{"compound": "TiPtCuAl3", "space_group": "Amm2", "system": "at 6 GPa", "method": "DFT-PBEsol", "average DOS within approximately ±0.2 eV of the Fermi level [states/eV per atom]": 0.450}
{"compound": "MgMnTe₂", "space_group": "Cm", "method": "WC", "remark": "doubtful: it includes the strain energy of another functional's geometry", "formation energy from the elements [eV per atom]": -0.37}
{"compound": "Y2Zn17", "space_group": "R-3m", "system": "-1.2% uniaxial strain along [0001]", "method": "DFT-PBEsol", "calculated band gap Eg [eV]": 0.00}
{"compound": "Cs₄RhCuC₄", "space_group": "P-3m1", "method": "vdW-DF", "calculated direct band gap [eV]": 0.965}